First-principles data

We ran r²SCAN on Ca5Rh2Au (No. 140) and found that its unscreened plasma frequency is 2.32 eV, its Fermi velocity v_F (rms) is 3.20 ×10⁵ m/s, its bulk resistivity × electron mean free path is 31.7 ×10⁻¹⁶ Ω m², its lowest plasma frequency ω_p is 2.21 eV, its maximum plasma energy ħω_p is 2.37 eV and its resistivity scaling figure of merit ρλ for the best axis is 31.4 ×10⁻¹⁶ Ω m².

We ran r²SCAN on Zr5Ni2Rh (I4/mcm) and found that its unscreened plasma frequency is 2.02 eV, its Fermi velocity v_F (rms) is 1.51 ×10⁵ m/s, its bulk resistivity × electron mean free path is 20.2 ×10⁻¹⁶ Ω m², its lowest plasma frequency ω_p is 1.85 eV, its maximum plasma energy ħω_p is 2.10 eV and its resistivity scaling figure of merit ρλ for the best axis is 19.1 ×10⁻¹⁶ Ω m².

We ran r²SCAN on Ti4GeSbN2 (P-6m2) and found that its unscreened plasma frequency is 4.74 eV, its Fermi velocity v_F (rms) is 3.76 ×10⁵ m/s, its bulk resistivity × electron mean free path is 9.79 ×10⁻¹⁶ Ω m², its lowest plasma frequency ω_p is 3.16 eV, its maximum plasma energy ħω_p is 5.35 eV and its resistivity scaling figure of merit ρλ for the best axis is 7.57 ×10⁻¹⁶ Ω m².

We ran r²SCAN on Y2Ni4InSn3 (P-4m2) and found that its unscreened plasma frequency is 4.59 eV, its Fermi velocity v_F (rms) is 5.13 ×10⁵ m/s, its bulk resistivity × electron mean free path is 12.6 ×10⁻¹⁶ Ω m², its lowest plasma frequency ω_p is 4.07 eV, its maximum plasma energy ħω_p is 4.82 eV and its resistivity scaling figure of merit ρλ for the best axis is 11.1 ×10⁻¹⁶ Ω m².

We ran r²SCAN on Ag3Au8In (P2/m) and found that its unscreened plasma frequency is 7.37 eV, its Fermi velocity v_F (rms) is 11.8 ×10⁵ m/s, its bulk resistivity × electron mean free path is 11.1 ×10⁻¹⁶ Ω m², its lowest plasma frequency ω_p is 6.98 eV, its maximum plasma energy ħω_p is 7.92 eV and its resistivity scaling figure of merit ρλ for the best axis is 9.68 ×10⁻¹⁶ Ω m².

When V8Mn2Fe (C2/m) is calculated with r²SCAN, the unscreened plasma frequency is 4.33 eV, the Fermi velocity v_F (rms) is 4.10 ×10⁵ m/s, the bulk resistivity × electron mean free path is 12.0 ×10⁻¹⁶ Ω m², the lowest plasma frequency ω_p is 4.15 eV, the maximum plasma energy ħω_p is 4.51 eV and the resistivity scaling figure of merit ρλ for the best axis is 11.1 ×10⁻¹⁶ Ω m².

When La3AuN (No. 62) is calculated with r2SCAN+rVV10, the unscreened plasma frequency is 2.53 eV, the Fermi velocity v_F (rms) is 3.34 ×10⁵ m/s, the bulk resistivity × electron mean free path is 27.4 ×10⁻¹⁶ Ω m², the lowest plasma frequency ω_p is 2.25 eV, the maximum plasma energy ħω_p is 2.81 eV and the resistivity scaling figure of merit ρλ for the best axis is 23.7 ×10⁻¹⁶ Ω m².

When SrAu3Ge (P4/nmm) is calculated with r²SCAN, the unscreened plasma frequency is 5.11 eV, the Fermi velocity v_F (rms) is 7.22 ×10⁵ m/s, the bulk resistivity × electron mean free path is 14.7 ×10⁻¹⁶ Ω m², the lowest plasma frequency ω_p is 4.77 eV, the maximum plasma energy ħω_p is 5.74 eV and the resistivity scaling figure of merit ρλ for the best axis is 11.6 ×10⁻¹⁶ Ω m².

When Sc4CuAl3 (No. 123) is calculated with r²SCAN, the unscreened plasma frequency is 3.30 eV, the Fermi velocity v_F (rms) is 3.47 ×10⁵ m/s, the bulk resistivity × electron mean free path is 18.5 ×10⁻¹⁶ Ω m², the lowest plasma frequency ω_p is 3.29 eV, the maximum plasma energy ħω_p is 3.31 eV and the resistivity scaling figure of merit ρλ for the best axis is 17.2 ×10⁻¹⁶ Ω m².

We ran r²SCAN on ScMnPt6 (P4/mmm) and found that its unscreened plasma frequency is 5.08 eV, its Fermi velocity v_F (rms) is 4.35 ×10⁵ m/s, its bulk resistivity × electron mean free path is 9.21 ×10⁻¹⁶ Ω m², its lowest plasma frequency ω_p is 4.65 eV, its maximum plasma energy ħω_p is 5.28 eV and its resistivity scaling figure of merit ρλ for the best axis is 8.78 ×10⁻¹⁶ Ω m².

When Co2NiCu (No. 166) is calculated with r²SCAN, the unscreened plasma frequency is 7.01 eV, the Fermi velocity v_F (rms) is 4.98 ×10⁵ m/s, the bulk resistivity × electron mean free path is 6.39 ×10⁻¹⁶ Ω m², the lowest plasma frequency ω_p is 6.06 eV, the maximum plasma energy ħω_p is 7.44 eV and the resistivity scaling figure of merit ρλ for the best axis is 5.37 ×10⁻¹⁶ Ω m².

When AuTaS2 (P63/mmc) is calculated with r²SCAN, the unscreened plasma frequency is 1.20 eV, the Fermi velocity v_F (rms) is 3.25 ×10⁵ m/s, the bulk resistivity × electron mean free path is 119 ×10⁻¹⁶ Ω m², the lowest plasma frequency ω_p is 1.16 eV, the maximum plasma energy ħω_p is 1.22 eV and the resistivity scaling figure of merit ρλ for the best axis is 105 ×10⁻¹⁶ Ω m².